First-principles data

r²SCAN+rVV10 gives the reaction O-H* + InCl3 → O-InCl2* + HCl (first ligand exchange) on α-cristobalite SiO₂(101) at a hydroxyl coverage of 4.9 nm⁻² (one OH per silanol Si) (A_cell = 1.63 nm²) a product bond length r(In–O) for the newly formed bond of 1.99 Å.